DFT results

Crystal; Space group; Case; Functional; Remark; Result
Ta6W; C2/m; +1.5% biaxial strain in the (010) plane; EAM (force field); -; "energy difference ΔE with respect to the unstrained lattice 6.292 meV per atom; average in-plane normal stress (+ tensile, − compressive) 3.819 GPa"
Ta2Mn2Cr3Ru; Pmmm; -; PBEsol+SOC; doubtful; "electronic density of states near the Fermi level (within about 0.2 eV) 0.696 states/eV per atom; largest local magnetic moment (spin contribution) 2.863 μ_B; largest absolute orbital contribution to an atom's magnetic moment 0.027 μ_B"
Pd2Au2Sn; P3m1; -; LAK; -; electronic density of states near the Fermi level (within about 0.2 eV) 0.359 states/eV per atom
NiAs-type MgSe; -; -; B1WC; -; volume 20 Å^3/atom
In5Ga2AsSb6; R3m; -; r²SCAN; -; volume 32 Å^3/atom
CuNiSbS3; P212121; +1% biaxial strain in the (001) plane; B3PW91; -; computed band-gap energy 1.8 eV
Zn2SbTi3O8; R-3m; -1% biaxial strain in the (10-10) plane; r²SCAN; -; volume 11 Å^3/atom
C2CuN2Se2; C2/m; -; r2SCAN+D3(BJ)-ATM; -; "electronic density of states near the Fermi level (within about 0.4 eV) 0.208 states/eV per atom; spin polarization P close to the Fermi level -9.88 %; largest local magnetic moment (spin contribution) 0.271 μ_B"
SrLaAlO4; I4mm; -; PBEsol; without LO-TO splitting; ω_max(Γ) 668 cm^-1
La2NiCdO6; R3; R3 order with 71% unlike pairs; PBE0; doubtful: it includes the strain energy of another functional's geometry; energy per atom referenced to the R-3-ordered phase with 57% unlike pairs 147.6 meV per atom
K3AsP2; C2/c; +1.6% uniaxial strain along [100]; optPBE-vdW; -; "energy difference ΔE with respect to the unstrained lattice 0.034 meV per atom; longitudinal stress in uniaxial tension (+) or compression (−) 0.086 GPa"
MnGeSe4; C2/m; on the lattice of MnGeS4; rVV10; -; bulk modulus 87 GPa